MgZn3Te4 (P3m1), (11-20) surface, 10.8 Å film
functional: DFT (PBEsol)
ionization energy: 5.4 eV